DFT results

the reaction WO2I2* → WO2I* + I* on W(110) | r2SCAN+rVV10//rev-vdW-DF2 (remark: this method puts whole depositions too far uphill) | energy of reaction with all species adsorbed separately -0.05 eV
a-Al2O3 with a surface OH coverage of 7.2 per nm², reaction O-H* + MoO2Cl2 → O-MoO2Cl* + HCl at a full inhibitor layer of butylphosphonic acid (bound by BuPO3H2 + OH* → PC4H10O3* + H2O; 5.4 per nm²), less one molecule per cell,, surface cell area 1.11 nm² | r2SCAN+rVV10 (remark: not checked against measurements; one patch of a glass that a learned potential made; the reference layer relaxed to a lower form; the slab has a lower form) | adsorbed-product state energy with respect to the isolated reactants -0.34 eV | ΔE_rxn (separated reactants → separated products) -0.84 eV